1. tetragonal Rh$_{3}$Pt [I4/mmm, No. 139], (100) face, 9.5 Å thick film: BEEF-vdW density of states within about 0.2 eV of the Fermi level 1.827 states/eV per atom
2. tetragonal Al$_{5}$N$_{4}$P [I$\bar{4}$m2, No. 119], neutral vacant aluminum site (Va$_{Al}$) (site 3 of 3), pure-element reservoirs, 50-atom supercell: HSE (remark: doubtful: it includes the strain energy of another functional's geometry) formation energy 6.36 eV